Computed values

Task: estimate the r2SCAN+rVV10 shifted to the HSE06 gap result for Tl3YSc2Se6 [C2/m, monoclinic].
Answer: refractive index na at 589 nm 3.14, index of refraction for b-polarized light (589 nm) 3.15 and refractive index at 589 nm normal to the ab plane 3.38

Task: estimate the r2SCAN shifted to the HSE06 gap result for TlFeS2 [C2/m].
Answer: principal refractive index at 589 nm (24° from a) 2.87, index of refraction at 589 nm for light polarized 52° from the c-axis 2.96 and index of refraction for b-polarized light (589 nm) 3.21

Task: estimate the r2SCAN+rVV10 shifted to the HSE06 gap result for C16H18 [P21/c].
Answer: index of refraction for b-polarized light (589 nm) 1.70, principal refractive index at 589 nm (33° from a) 1.74 and index of refraction at 589 nm for light polarized 31° from the c-axis 1.92

Q: What does r2SCAN shifted to the HSE06 gap + spin-orbit coupling give for CaMgBiI [R-3m, rhombohedral]?
A: The refractive index at 589 nm (E ⊥ c) is 3.32 and the index of refraction for c-polarized light (589 nm) is 3.10.

Task: estimate the r2SCAN+rVV10 shifted to the HSE06 gap result for CsCd2Zn2As3 [P4mm, tetragonal].
Answer: refractive index at 589 nm (E ⊥ c) 3.94 and index of refraction for c-polarized light (589 nm) 3.78

Task: estimate the r2SCAN shifted to the HSE06 gap result for Al3Sn(BO3)4 [R32, rhombohedral].
Answer: refractive index at 589 nm (E ⊥ c) 1.68 and index of refraction for c-polarized light (589 nm) 1.54

Q: What does r2SCAN+U shifted to the HSE06 gap give for AgNi2AsO6 [R3, rhombohedral]?
A: The refractive index at 589 nm (E ⊥ c) is 2.25 and the index of refraction for c-polarized light (589 nm) is 2.70.

Task: estimate the r2SCAN shifted to the HSE06 gap result for KCa2NpO6 [R3, rhombohedral].
Answer: refractive index at 589 nm (E ⊥ c) 1.99 and index of refraction for c-polarized light (589 nm) 1.96

Q: What does r2SCAN shifted to the HSE06 gap give for Zn2TiO4 [Imma, orthorhombic]?
A: The refractive index na at 589 nm is 2.12, the index of refraction for b-polarized light (589 nm) is 2.20 and the index of refraction for c-polarized light (589 nm) is 2.28.
Measurements on Zn2TiO4 (Fd-3m) find a refractive index of 2.17 (at 589 nm).

Task: estimate the r2SCAN shifted to the HSE06 gap + spin-orbit coupling result for KMgIrH6 [P312].
Answer: refractive index at 589 nm (E ⊥ c) 1.87 and index of refraction for c-polarized light (589 nm) 1.80

Task: estimate the r2SCAN+rVV10 shifted to the HSE06 gap result for C15H18N2O [P-1, triclinic].
Answer: principal refractive index at 589 nm (46° from a) 1.59, n(589 nm, E nearly ⊥ ac) 1.85 and index of refraction at 589 nm for light polarized 42° from the c-axis 2.02

Q: What does r2SCAN+rVV10 shifted to the HSE06 gap give for C2H6ONCl [P21/m, monoclinic]?
A: The index of refraction for b-polarized light (589 nm) is 1.53, the principal refractive index at 589 nm (15° from a) is 1.62 and the index of refraction at 589 nm for light polarized 29° from the c-axis is 1.75.

Q: What does r2SCAN shifted to the HSE06 gap give for FrK2PdF5 [P4/mbm, tetragonal]?
A: The refractive index at 589 nm (E ⊥ c) is 1.57 and the index of refraction for c-polarized light (589 nm) is 1.59.

Task: estimate the r2SCAN+U shifted to the HSE06 gap result for TlMoF6 [C2/m, monoclinic].
Answer: principal refractive index at 589 nm (31° from a) 1.75, index of refraction for b-polarized light (589 nm) 1.77 and index of refraction at 589 nm for light polarized 42° from the c-axis 1.79

Task: estimate the r2SCAN+U shifted to the HSE06 gap result for NaCrSnF6 [P-31c, trigonal].
Answer: refractive index at 589 nm (E ⊥ c) 1.67 and index of refraction for c-polarized light (589 nm) 1.68

Task: estimate the r2SCAN+U shifted to the HSE06 gap result for Li2YUF8 [I-4].
Answer: refractive index at 589 nm (E ⊥ c) 1.56 and index of refraction for c-polarized light (589 nm) 1.58